Task: estimate the DFT (r2SCAN) result for a Zn atom (with a share of the trapped electrons; neighbours O at 2.07, 2.09 and 2.11 Å; nearest metal Zn at 2.79 Å; 1.62 Å from the defect) at an O vacancy (charge 0; the missing O was bonded to 1 In and 3 Zn; nearest metals Zn at 1.6 Å, In at 1.7 Å, Zn at 1.8 Å, Zn at 2.8 Å and Zn at 3.3 Å) in amorphous InGaZnO4 (remark: not checked against measurements; a learned potential made the glass; includes a lasting rearrangement of the glass; with the core hole its sign may differ).
Answer: Zn 1s binding energy shift in the initial-state approximation, relative to the Zn mean in the pristine film 1.08 eV and initial-state Zn 1s core-level shift (CLS) from the same atom's binding energy in the pristine structure 0.81 eV